## As₂Se₃ in the amorphous state, reaction As-As + H2O → As-OH + H-As of one molecule with one As-As bond, mean value for 3 representative bonds
PBE0-D3(BJ) on r2SCAN+rVV10 geometries results
remark: barely checked against measurements; a learned potential made the glass; probably about 0.2 eV too low, to judge by coupled cluster on molecules; many such bonds gave no path; at some sites the attacked bond doesn't fully break; at some sites a higher saddle may lie on the way
transition-state energy (relative to the free gas and the empty glass): 2.02 eV
activation barrier (from the molecule's lowest state beside the bond): 2.45 eV

## amorphous mixed oxide of indium, gallium and zinc in the atomic proportions 1:1:2, O atom (bonded to 1 In and 3 Zn at 1.94 to 2.22 Å), quenched, defect-free, sample ID 1
HSE06 on r2SCAN geometries results
remark: such values missed their lab check; a learned potential made the glass
quadrupole coupling C_Q of ¹⁷O: -1.57 MHz

## Al(CH₂CHCH₂)Cl₂* fragmentation step giving AlCl₂* + CH₂CHCH₂* on a CoAl(110) slab with an Al/Co mixed termination
rev-vdW-DF2 results
remark: the saddle has no imaginary mode on a rigid slab
Al-C distance in the transition state (breaking bond): 2.73 Å
net Bader charge on the adsorbate in the transition state: -0.16 e
zero-point correction to the forward barrier: -0.01 eV

## interface-adjacent O vacancy for o-Hf₀.₅Zr₀.₅O₂(100) on a-SiO₂, 2.1 Å into the amorphous SiO2 from interface 2, at a site bonded to 2 Si, Fermi level at the VBM of orthorhombic Hf0.5Zr0.5O2, against O2 molecules
HISS results
remark: one site in one model; not checked against measurements
formation energy (charge +1): 4.50 eV
formation energy (charge 0): 5.64 eV

## silicon nitride wet-etch step in which H2O cleaves the Si-N bond of the model cluster Si(NH₂)₂F-NHSiH₃ in aqueous solution, pure water, 2 explicit water molecules added, via the associative pathway
ωB97M-V/C-PCM//B3LYP-D4 results
remark: this method missed its lab check; the change with temperature is unreliable; ωB97M-V's Si-N barriers are far below those from measured etch rates
log10 of the Eyring rate per bond in s⁻¹ (80 °C, in pure water): 0.9
log10 of the Eyring rate per bond in s⁻¹ (160 °C, in pure water): 1.2

## Ti substitutional at the Mo site of freestanding single-layer 2H-MoTe₂
HSE06 results
remark: a charge is only barely stable
most stable charge with Fermi level in mid gap: -1 e
highest stable charge: 1 e
lowest stable charge: -2 e

## gas-phase reaction InH2(OMe) → InH(OMe) + H
a collision-limit estimate on CCSD(T)//PBE0-D3(BJ) results
remark: not checked against measurements
log10 of an upper bound on the high-pressure rate constant in s⁻¹ (200 °C): -15.2
log10 of an upper bound on the high-pressure rate constant in s⁻¹ (300 °C): -9.6
log10 of an upper bound on the high-pressure rate constant in s⁻¹ (400 °C): -5.6

## O vacancy in a stack of monoclinic HfO₂(001) sandwiched between TaC(001) electrodes, 2.1 Å from the outermost atomic plane of the electrode at interface 1, coordinated by 2 Hf and 1 Ta, 7.5×10¹³ cm⁻²
GGA-PBEsol results
remark: one site in one model; includes another atom's leaving its site
number of Bader electrons that the electrode gains from the defect: 0.62